Simulation summary

* Ti2TaCu6 (space group P6/mmm), Li substituting for Cu, 16.7% Li: r2SCAN+SOC density of states within about 0.4 eV of the Fermi energy 0.573 states/eV per atom
* TaWIr3Co3 (space group Amm2): mTASK density of states within about 0.4 eV of the Fermi energy 0.546 states/eV per atom, spin polarization near the Fermi level -43.53 %, largest on-site spin moment 1.618 μ_B
* SrIr5Zn7 (space group C2), Au substituting for Zn (next to 5 Ir, 1 Sr and 4 Zn), 1 in 14: PBEsol density of states within about 0.4 eV of the Fermi energy 0.605 states/eV per atom
* HfW2MoSi7As (space group Amm2), intermediate pair configuration: WC density of states within about 0.4 eV of the Fermi energy 0.276 states/eV per atom
* FeSi-type PtAl, point defect Mn_Pt, dopant: Mn, 12.5%: HSEsol density of states within about 0.4 eV of the Fermi energy 0.165 states/eV per atom, spin polarization near the Fermi level -29.87 %, net spin magnetisation per cell 4.02 μ_B, largest on-site spin moment 4.161 μ_B
* Cu2ZnAlTe4 (space group I-42m), neutral point defect V_Cu, 32 atoms per supercell: r2SCAN density of states within about 0.4 eV of the Fermi energy 0.527 states/eV per atom
* CaZn2 (space group P6_3/mmc), point defect Mg_Zn (6-fold site), on 1 of 24 sublattice sites: LDA density of states within about 0.4 eV of the Fermi energy 0.484 states/eV per atom
* Ta2WVS8 (space group P3m1), neutral vanadium-on-tantalum antisite defect (site 1 of 2), 36 atoms per supercell: PBEsol density of states within about 0.4 eV of the Fermi energy 0.412 states/eV per atom, spin polarization near the Fermi level -14.17 %, net spin magnetisation per cell 4.779 μ_B, largest on-site spin moment 1.332 μ_B
* Pd2CuAl4 (space group P4/mmm), point defect Ge_Al, on 1 of 16 sublattice sites: r2SCAN density of states within about 0.4 eV of the Fermi energy 0.275 states/eV per atom
* ZrPtAl (space group P-62c), neutral point defect Xe_i, 36 atoms per supercell: HSE06 (remark: doubtful: the average over energy may be far from the value at the Fermi level itself, and can even change the other way) density of states within about 0.4 eV of the Fermi energy 0.264 states/eV per atom
* VAu6Ag (space group P4/mmm), neutral Au vacancy (next to 8 Au and 4 V), 32-atom cell: PBEsol density of states within about 0.4 eV of the Fermi energy 0.728 states/eV per atom, net spin magnetisation per cell 0.000 μ_B, largest on-site spin moment 2.411 μ_B
* Ti6Sn2Pt (space group P-62m): optB86b-vdW density of states within about 0.4 eV of the Fermi energy 1.094 states/eV per atom
* Pt4Ag (space group C2/m): vdW-DF-cx density of states within about 0.4 eV of the Fermi energy 1.212 states/eV per atom
* Si5C3 (space group P3m1), neutral point defect C_Si (site 5 of 5), 32 atoms per supercell: GFN1-xTB (tight binding) density of states within about 0.4 eV of the Fermi energy 0.207 states/eV per atom
* InCoF6 (space group R-3), neutral point defect V_F, 32 atoms per supercell: PBEsol density of states within about 0.4 eV of the Fermi energy 0.472 states/eV per atom, spin polarization near the Fermi level -98.11 %, net spin magnetisation per cell 15 μ_B, largest on-site spin moment 3.034 μ_B
* Zr3InN (space group Cmcm), C substituting for N, 1 in 6: HSEsol density of states within about 0.4 eV of the Fermi energy 0.425 states/eV per atom
* Zn2Al3 (space group P-3m1): PBEsol density of states within about 0.4 eV of the Fermi energy 0.362 states/eV per atom
* Ag5Al4 (space group I4/mmm): PBEsol density of states within about 0.4 eV of the Fermi energy 0.272 states/eV per atom
* IrRhZnAl (space group F-43m), point defect Pt_Rh, on 1 of 8 sublattice sites: HSE06 density of states within about 0.4 eV of the Fermi energy 0.204 states/eV per atom
* Al4Hf2NbC6 (space group R-3m), point defect Hg_Al (4-fold site), on 1 of 16 sublattice sites: PBEsol density of states within about 0.4 eV of the Fermi energy 0.212 states/eV per atom
* V2AlGa2 (space group P1): r2SCAN+rVV10 density of states within about 0.4 eV of the Fermi energy 0.424 states/eV per atom
* Zr2Pd9Ge (space group P4/mmm): TM density of states within about 0.4 eV of the Fermi energy 0.224 states/eV per atom
* Cr2Rh (space group Fd-3m), Ni substituting for Cr, 1 in 16: MS0 density of states within about 0.4 eV of the Fermi energy 0.797 states/eV per atom
* Ba2PdCu3Sb4 (space group C222): r2SCAN (remark: doubtful) density of states within about 0.4 eV of the Fermi energy 0.369 states/eV per atom
* FeAl5 (space group P21/m), neutral Al vacancy (site 4 of 4), 36-atom cell: r2SCAN density of states within about 0.4 eV of the Fermi energy 0.366 states/eV per atom
* Hf4Ta2Al3C3 (space group C2/c): BEEF-vdW density of states within about 0.4 eV of the Fermi energy 0.331 states/eV per atom
* SrCo2Al9 (space group P6/mmm), point defect Pt_Co, on 1 of 4 sublattice sites: AM05 density of states within about 0.4 eV of the Fermi energy 0.232 states/eV per atom
* Ta4Cr3 (space group P6/mmm), neutral point defect V_Ta (14-fold site), 28 atoms per supercell: WC density of states within about 0.4 eV of the Fermi energy 0.898 states/eV per atom
* CaAg2Zn2 (space group I4/mmm): r2SCAN density of states within about 0.4 eV of the Fermi energy 0.411 states/eV per atom
* L12 VRh3, point defect Mo_Rh, on 1 of 24 sublattice sites: r2SCAN density of states within about 0.4 eV of the Fermi energy 0.715 states/eV per atom
* ScNi4Au (space group F-43m), neutral Au-on-Ni antisite, 24-atom cell: optB86b-vdW density of states within about 0.4 eV of the Fermi energy 0.985 states/eV per atom
* W3Mo3RuIr (space group R3), point defect Pt_Ir, on 1 of 4 sublattice sites: r2SCAN-L density of states within about 0.4 eV of the Fermi energy 1.016 states/eV per atom